{"formula": "Ge4 Lu6 O17", "sg": "P2/c, monoclinic", "xc": "r2SCAN", "highest phonon frequency [cm-1]": 893, "highest longitudinal phonon frequency at gamma [cm-1]": 893, "mean phonon frequency [cm-1]": 364, "Debye temperature of the mean phonon frequency [K]": 698, "widest phonon gap [cm-1]": 95, "zero point energy [meV/atom]": 67.7}
{"formula": "Bi3 In1 Se8 Sn2", "sg": "C2/m, monoclinic", "xc": "HSE06+SOC", "undoped Seebeck coefficient (best conducting, 300 K) [μV/K]": -165, "undoped Seebeck coefficient (best conducting, 600 K) [μV/K]": -116, "undoped Seebeck coefficient (best conducting, 900 K) [μV/K]": -94, "undoped Seebeck coefficient (second, 300 K) [μV/K]": -172, "undoped Seebeck coefficient (second, 600 K) [μV/K]": -131, "undoped Seebeck coefficient (second, 900 K) [μV/K]": -105}
{"formula": "Cr1 F4 Sn1", "sg": "C2/c, monoclinic", "case": "T/K = 300", "xc": "r²SCAN+U", "cubic forces at classical thermal displacements percent of harmonic": 21, "four phonon percent of heat carrying phonons scattering": 12, "tunnelling percent of conductivity": 19}
{"formula": "K1 Mo1 O7 P2", "sg": "P21/c, monoclinic", "xc": "r²SCAN+U and HSE06", "electronic permittivity": 2.70, "ionic permittivity": 3.74, "refractive index": 1.64, "birefringence": 0.037, "reflectance below the gap": 0.059, "electronic polarisability [Å³ per formula unit]": 13.4}